compound  symmetry  theory  result
MoSi2O6  C2/c  PBEsol+DMFT  largest lasting moment of a d shell in the paramagnet 0.200 μB; largest instantaneous moment of a d shell 1.609 μB
Ga3PtNb2  P63/mmc  DFT-PBEsol  volume 15.3 Å³ per atom